wurtzite GaAs in P6_3mc, hexagonal was studied in DD-r²SCANH with spin-orbit coupling, where its excess of the least direct gap over the band gap by DD-r2SCANH equals 0.00 eV.